First-principles data

YSc2Pd4In [R-3m, #166], La_Y, 1 out of 4 by r2SCAN -> substitution energy 0.68 eV
Ge2Bi2STe4 [R3m, #160], V_Ge^0 (next to 3 Te), 36 atoms/cell by r2SCAN -> largest spin moment on one atom 0.006 μB
Ag2SnS2Se(100) surface [Cmc21, #36], t_film = 12.2 Å by HISS+SOC -> ionization energy 6.30 eV
YbSn3, (111)-oriented film, ~11 Å thick, outermost Sn replaced by Pb by MVS -> work function 3.64 eV
La4SSe5 [Immm, #71] by PET-OMat-S (machine-learned potential) -> lowest optical phonon at the zone centre (negative if imaginary) 29.44 cm⁻¹
Pd8Al7Ga [Cmmm, #65], pair arrangement: intermediate by vdW-DF2 -> density of states within about 0.4 eV of the Fermi level 0.338 states/eV per atom
RuCoCu2Al6(11-20) surface [P3m1, #156], t_film = 8.2 Å by SCAN+rVV10 -> work function 4.71 eV
TiNbRu2 [P4/mmm, #123], Ti_Nb^0, 32 atoms/cell by LDA -> density of states within about 0.4 eV of the Fermi level 0.756 states/eV per atom